Calculated properties

Q: What does r²SCAN+rVV10 shifted to the HSE06 gap give for Ac3 S8 Tl3 U1 in No. 166?
A: The computed optical absorption onset relative to Eg is 0.36 eV, the absorption threshold for vertical transitions at α = 10 μm⁻¹ is 4.86 eV, the direct contribution to the absorption coefficient at 589 nm is 0.00 per μm and the ideal PCE at 0.5 μm absorber thickness (direct transitions only) is 4.8 %.

Task: estimate the DFT-HSE06 result for TlCaVF6 in Imma.
Answer: highest V on-site moment magnitude within atom-centered spheres 1.52 μ_B

Q: What does DFT-r2SCAN give for Co1 Gd2 Si2 in No. 12?
A: The (ρλ)_max (worst transport axis) is 46.9 ×10⁻¹⁶ Ω m² and the charge-current spin polarization Pj is -6 %.

Q: What does r²SCAN+rVV10 give for KNb2PS10 in Pca21?
A: The modulus of rigidity (G) is 11.5 GPa, the E-modulus is 29.6 GPa, the Poisson coefficient is 0.29, the density is 2.95 g cm⁻³, the hydrostatic bulk modulus is 19.8 GPa and the universal elastic anisotropy (AU) is 3.0.

Q: What does DFT-HSE06 give for Rb2SeI2Br4 in I4/m?
A: The computed direct band gap is 2.22 eV, the computed SOC-corrected band gap is 1.77 eV and the computed Eg^dir (with SOC) is 2.00 eV.

Q: What does DFT-r2SCAN give for Fe3 Mo6 N2 Rh1 in No. 4?
A: The (ρλ)_max (worst transport axis) is 30.5 ×10⁻¹⁶ Ω m² and the charge-current spin polarization Pj is 14 %.

Task: estimate the DFT-r2SCAN result for As1 Hf1 Ti1 in No. 62.
Answer: Ti NQCC (absolute value) 10.3 MHz, highest-frequency Ti NQR line 2.13 MHz, Vzz at the As nucleus 5.81 ×10²¹ V/m², asymmetry parameter η of the As EFG tensor 0.11, As NQCC (absolute value) 43.7 MHz and highest-frequency As NQR line 21.9 MHz

Q: What does DFT-r2SCAN give for TiTaMoRh in F-43m?
A: The ε2 at 0.5 eV excluding the intraband (Drude) term is 27, the ε2 at 0.75 eV excluding the intraband (Drude) term is 42, the ε2 at 1 eV excluding the intraband (Drude) term is 46, the ε2 at 1.25 eV excluding the intraband (Drude) term is 38, the ε2 at 1.5 eV excluding the intraband (Drude) term is 43 and the ε2 at 2 eV excluding the intraband (Drude) term is 33.

Task: estimate the DFT-HSE06 result for Ag1 O4 Te1 in No. 15.
Answer: computed direct band gap 1.77 eV and computed SOC-corrected band gap 1.74 eV

Q: What does DFT-r2SCAN give for Mg5 Pd1 Y1 in No. 63?
A: The B0 is 52 GPa.

Q: What does r²SCAN+rVV10 give for Au2 Bi1 Te1 in No. 166?
A: The spectral width of the indefinite-permittivity range is 0.00 eV and the average interband dielectric loss factor ε″ over the 800–2500 nm band is 57.

Task: estimate the DFT-r2SCAN result for Au3 Pd4 Ta1 in No. 12.
Answer: Fermi-level DOS projected onto Ta 5d orbitals (per eV per Ta atom) 1.18, Fermi-level DOS projected onto Pd 4d orbitals (per eV per Pd atom) 0.29 and Fermi-level DOS projected onto Au 5d orbitals (per eV per Au atom) 0.15

Q: What does r²SCAN+rVV10 give for PdC6N4H8Cl2 in No. 2?
A: The C11 is 15.3 GPa, the C12 is 8.0 GPa, the C13 is 9.0 GPa, the C22 is 26.3 GPa, the C23 is 13.6 GPa and the C33 is 26.3 GPa.

Q: What does DFT-r2SCAN give for molybdenum mononitride in No. 194?
A: The average partial charge on molybdenum by Bader partitioning is 1.43 e and the average partial charge on nitrogen by Bader partitioning is -1.43 e.

Task: estimate the DFT-r2SCAN result for Ag5 Ba1 Ga2 in No. 71.
Answer: spectral width of the indefinite-permittivity range 0.00 eV and average interband dielectric loss factor ε″ over the 800–2500 nm band 37

Task: estimate the DFT-r2SCAN result for Zr2GaSn in P21/m.
Answer: unscreened intraband plasma energy 3.40 eV, lowest unscreened intraband plasma energy over electric-field directions 2.49 eV, lowest plasmon energy 15.56 eV, solar energy absorption of an opaque layer 50 %, visible light transmittance of a 10 nm film 27 % and spectral width of the indefinite-permittivity range 0.00 eV

Q: What does DFT-r2SCAN give for Ir1 P3 Si3 in No. 1?
A: The average volume per atom is 16.7 A^3/atom.

Q: What does DFT-r2SCAN give for TiTa2Ir3 in Cmmm?
A: The computed bandgap is 0.00 eV.

Q: What does DFT-r2SCAN give for Ga8 In3 Zn3 in No. 71?
A: The reflectivity (450 nm) is 87 %, the reflectivity (550 nm) is 87 %, the reflectivity (633 nm) is 86 % and the reflectivity (650 nm) is 86 %.

Task: estimate the DFT-r2SCAN result for La3CuO6 in P2/m.
Answer: hull distance 2 meV/atom, cohesive energy 6.25 eV atom⁻¹ and density 6.44 g cm⁻³

Task: estimate the DFT-r2SCAN result for Ca2SnS3 in Immm.
Answer: B/G 1.67, longitudinal sound velocity 5.61 km s⁻¹, transverse acoustic velocity 3.24 km s⁻¹, average sound speed v_avg 3.59 km s⁻¹, Debye temperature 372 K and minimum lattice thermal conductivity κ_min 0.81 W/m·K

Q: What does r²SCAN+rVV10 give for Ge1 Te5 Zr4 in No. 12?
A: The average partial charge on zirconium by Bader partitioning is 1.65 e, the average partial charge on germanium by Bader partitioning is -1.84 e and the average partial charge on tellurium by Bader partitioning is -0.95 e.

Task: estimate the DFT-r2SCAN result for Hf3Ru5B2 in P4/mbm.
Answer: average partial charge on hafnium by Bader partitioning 1.65 e, average partial charge on ruthenium by Bader partitioning -0.86 e and average partial charge on boron by Bader partitioning -0.32 e

Task: estimate the r²SCAN+rVV10 result for Ba1 S3 Te1 in No. 62.
Answer: electron effective mass m* 0.95 m_0

Task: estimate the DFT-r2SCAN result for Rh3Se2 in C2/c.
Answer: plasma frequency ωp 2.45 eV, Fermi-surface rms average of vF 2.36 ×10⁵ m/s, figure of merit ρ0λ 21.1 ×10⁻¹⁶ Ω m², minimum plasma frequency 2.23 eV, largest principal value of ωp 2.79 eV and figure of merit ρλ along the optimal transport axis 15.8 ×10⁻¹⁶ Ω m²

Task: estimate the r²SCAN+rVV10 result for Cl6 Na1 Re1 Tl1 in No. 163.
Answer: splitting between the top valence band and the next same-spin band 0.00 eV

Q: What does r²SCAN+rVV10 give for MnPtSe4 in C2/m?
A: The net spin moment is 0.00 μ_B/atom.

Q: What does r²SCAN shifted to the HSE06 gap give for Bi1 Ir1 O6 Sr2 in No. 148?
A: The n⊥c (λ = 589 nm) is 1.44 and the n (E ∥ c, λ = 589 nm) is 2.55.

Q: What does r²SCAN+U give for Cs3 F6 V1 in No. 14?
A: The V local moment is 1.55 μ_B.

Task: estimate the DFT-r2SCAN result for FePdP6 in C2/m.
Answer: Fermi-level DOS projected onto Fe 3d orbitals (per eV per Fe atom) 0.044, Fermi-level DOS projected onto Pd 4d orbitals (per eV per Pd atom) 0.055 and Fermi-level DOS projected onto P 3p orbitals (per eV per P atom) 0.030

Task: estimate the DFT-r2SCAN result for Hf1 Mg1 Sc2 in No. 166.
Answer: net spin moment 0.00 μ_B/atom

Q: What does DFT-r2SCAN give for BeAs2 in P21/c?
A: The C11 is 130 GPa, the C12 is 45.8 GPa, the C13 is 36.5 GPa, the C22 is 147 GPa, the C23 is 21.2 GPa and the C33 is 157 GPa.